Simulation summary

With DFT (r2SCAN), we obtain for antifluorite Mg2Ge (Fm-3m) a m_pol (holes) of 0.37 m_e.
With DFT (r2SCAN), we obtain for monoclinic gallium sesquisulfide (Cc, #9) a m_pol (holes) of 2.6 m_e.
Calculations on ZnSc₂GeO₆ (R3, #146) with DFT (r2SCAN) yield a m_pol (holes) of 5.2 m_e.
With DFT (r2SCAN), we obtain for DyBi₂O₄Br (P4/mmm, #123) a m_pol (holes) of 1.8 m_e.
Calculations on ordered InAs₀.₂₅P₀.₇₅ (Amm2, #38) with r²SCAN+rVV10 and r²SCAN yield a m_pol (holes) of 0.44 m_e.
Calculations on β-Ga2Se3 (Cc) with DFT (r2SCAN) yield a m_pol (holes) of 0.71 m_e.
Calculations on Sr2MgBi2 (Cmc21) with r²SCAN+rVV10 and r²SCAN yield a m_pol (holes) of 0.46 m_e.
Calculations on beta-indium monoselenide (P6₃/mmc, #194) with r²SCAN+rVV10 and r²SCAN yield a m_pol (holes) of 0.31 m_e.
With r²SCAN+rVV10 and r²SCAN, we obtain for ScPSe₂S₂ (P1̄, #2) a m_pol (holes) of 1.6 m_e.
With DFT (r2SCAN), we obtain for CsAg3S2 (C2/m) a m_pol (holes) of 2.0 m_e.
Calculations on CaZnO2 (Pna21) with DFT (r2SCAN) yield a m_pol (holes) of 28 m_e.
With DFT (r2SCAN), we obtain for InAlP2 (I-42d) a m_pol (holes) of 0.62 m_e.
Calculations on BaLaCuTe3 (Pnma) with r²SCAN+rVV10 and r²SCAN yield a m_pol (holes) of 0.78 m_e.
With DFT (r2SCAN), we obtain for Zr2RuPtBi2 (I-42d) a m_pol (holes) of 0.64 m_e.
With DFT (r2SCAN), we obtain for ZnGa₂GeN₄ (I4̄2m, #121) a m_pol (holes) of 1.3 m_e.
Calculations on YMgGaS₄ (Imma, #74) with DFT (r2SCAN) yield a m_pol (holes) of 1.6 m_e.